formula & symmetry & case & theory & remark & result \\
\hline
Al3Sc & Pm-3m & L12 structure, in biaxial tension in (110), equal strains in the plane, free along its normal & RPBE & - & mean in-plane Cauchy stress at a biaxial strain of 12% 12.3 GPa \\
NbN & Fm-3m & in biaxial tension in (100), equal strains in the plane, free along its normal & GGA-PBEsol & in r2SCAN the structure is unstable, or nearly so, even before it's strained & mean in-plane Cauchy stress at a biaxial strain of 0.8% 6.22 GPa; mean in-plane Cauchy stress at a biaxial strain of 2% 14.1 GPa; mean in-plane Cauchy stress at a biaxial strain of 4% 24.5 GPa; mean in-plane Cauchy stress at a biaxial strain of 6% 32.1 GPa; mean in-plane Cauchy stress at a biaxial strain of 8% 36.9 GPa; mean in-plane Cauchy stress at a biaxial strain of 10% 39.9 GPa \\